Calculated properties

Compound  Symmetry  System  Theory  Remark  Result  lab value
InAl2P3  Imm2  -  DFT-r2SCAN  -  shear modulus of elasticity 45 GPa; modulus of elasticity 115 GPa  -
monoclinic Ga2N4Sr3  C2/c, No. 15  -  DFT-r2SCAN  -  mean atomic volume 16 Å³/atom  -
hexagonal Cu9GdMg2  P63/mmc, No. 194  -  DFT-r2SCAN  -  density ρ 7.52 g/cm^3; energy relative to competing phases -12 meV per atom; E_coh per atom 3.70 eV/atom; density of states at the Fermi energy 0.40 per eV per atom  -
rhombohedral Ca2Pd6Sb  R-3m, No. 166  (01-15)-oriented surface  DFT-r2SCAN  -  γ_surf 1.1 J/m2  -
tetragonal BiCu3S4  I-42m, No. 121  -  DFT-r2SCAN  -  lowest E_f (antisite pair) 0.78 eV  -
monoclinic Ir3O8Rb2  C2/m, No. 12  (100)-oriented surface  the study of adsorption in BEEF-vdW (on RPBE's structures)  -  BEEF-vdW error estimate for E_ads(O) 0.14 eV  -
monoclinic BiS2Sc  P21/m, No. 11  -  r2SCANh  -  E_f -1.4 eV/atom  -
LiNbO3-type ZnGeO3  R3c  -  DFT-r2SCAN  -  STH level depth 1.07 eV; EST (hole) 0.288 eV  -
Pb7Sn8MoTe16  Fmm2  -  r2SCAN+rVV10  -  maximum local magnetic moment 2.85 Bohr magnetons; Js 0.04 T; absolute DOS spin polarization at EF 84 %; energy advantage of parallel spin alignment over the best alternative arrangement 5 meV per magnetic atom  -
FeB-type HfSi  -  dilute Bi solute  DFT-r2SCAN  -  dissolution energy of bismuth 2.62 eV; dissolution energy of bismuth at saturation 2.62 eV; lattice volume change per dissolved bismuth atom 14.8 Å³  -
orthorhombic ordered W0.5Mo0.5O2  Cmmm, No. 65  -  r2SCAN+U  -  decomposition energy per O2 released 6.28 eV per molecule; first-stage gravimetric O2 release capacity 11.6 %  -
NH4GaF4  I4/mcm  -  r2SCAN+rVV10  -  density ρ 3.15 g/cm^3; energy relative to competing phases 26 meV per atom; E_coh per atom 3.82 eV/atom  -
hexagonal AlLa3S7Zn  P63, No. 173  (0001)-oriented surface  DFT-r2SCAN  -  γ_surf 0.7 J/m2  -
rhombohedral BaCN2  -  -  DFT-r2SCAN  -  density ρ 3.68 g/cm^3; energy relative to competing phases 53 meV per atom; E_coh per atom 5.70 eV/atom  BaCN2 (orthorhombic, Pn21a or Pnma): density = 3.11 g/cm³ (single crystal, X-ray density, X-ray diffraction)
rhombohedral HfMgN2  R-3m, No. 166  -  G0W0 from r2SCAN (with r2SCAN's spin-orbit coupling added)  -  calculated direct bandgap Eg,dir (G0W0 with SOC) 3.52 eV; calculated energy difference between the lowest direct and fundamental quasiparticle gaps (G₀W₀ including spin–orbit coupling) 1.18 eV  -
monoclinic C6H14O4N4S  C2/c, No. 15  -  r2SCAN+rVV10  -  net magnetic moment μ 0.0 μB per atom  -
trigonal INiO6Pb  P312, No. 149  -  DFT-HSE06  the magnetic order is undecided  net magnetic moment μ 0.1 μB per atom  -
orthorhombic C2Nb4P  Cmcm, No. 63  -  DFT-r2SCAN  -  shear modulus of elasticity 88 GPa; modulus of elasticity 237 GPa  -
monoclinic Ca6Ge2O  P21/c, No. 14  interstitial silver (Ag_i)  the study of a defect (r2SCAN, against HSE06's band edges)  -  defect formation energy E_f (EF at midgap, most favorable chemical potentials) 1.83 eV; midgap interstitial formation energy E_form relative to the elemental phase 1.11 eV  -
hexagonal Hg2INaO2  P6222, No. 180  -  r2SCAN+rVV10  -  bulk elastic modulus 43 GPa  -
orthorhombic PdPrSn  Pnma, No. 62  (101)-oriented surface  RPBE  -  E_ads(O) from RPBE -1.15 eV; *CO adsorption energy ΔE from RPBE -1.10 eV; ΔE_O* − ΔE_CO* from RPBE -0.05 eV  -
tetragonal Nb5Se2  I4/mmm, No. 139  -  r2SCAN+rVV10  -  density ρ 7.83 g/cm^3; energy relative to competing phases 14 meV per atom; E_coh per atom 6.14 eV/atom; density of states at the Fermi energy 0.62 per eV per atom  -
NaGaCl4  P212121  (111) surface  r2SCAN+rVV10  -  γ_surf 0.2 J/m2  -
ZnAlON  Pmc21  -  r2SCANh  -  E_f -1.7 eV/atom  -
tetragonal Ag2NbO6Ta  P4/mmm, No. 123  (001)-oriented surface  DFT-r2SCAN  perhaps lowered by a distortion  γ_surf 1.0 J/m2  -
cubic LaMn3O12Rh4  Im-3, No. 204  -  DFT-HSE06  -  mean atomic volume 10 Å³/atom  -
KAg11V12F72  C2/m  -  DFT-r2SCAN  -  net magnetic moment μ 0.0 μB per atom  -
CaO3  Aea2  -  DFT-r2SCAN  -  net magnetic moment μ 0.0 μB per atom  -
Ag2MgSiTe4  I-4  -  DFT-r2SCAN  -  bulk elastic modulus 43 GPa  -
Mg2ZrO4  C2/m  start: r²SCAN  G0W0 from r2SCAN  -  lowest direct QP gap from one-shot GW starting from r2SCAN 6.60 eV; energy difference between the lowest direct and fundamental quasiparticle gaps (G₀W₀, r²SCAN starting point) 0.00 eV  -
tetragonal BNdPdPt2  P4mm, No. 99  -  DFT-r2SCAN  -  mean atomic volume 16 Å³/atom  -
Ti2CO  I41/amd  (001) surface  DFT-r2SCAN  -  γ_surf 1.8 J/m2  -